Simulation summary

Compound; System; Theory; Remark; Segregation energy from a substitutional site in bulk RuAl (negative if bound) [eV]
Ta substituting for Ru at the Σ5 (310)[001] symmetric tilt grain boundary in CsCl-type RuAl; substituting for Ru 0.6 Å from the boundary plane, one solute atom per 0.84 nm²; r2SCAN; not checked against measurements; -0.41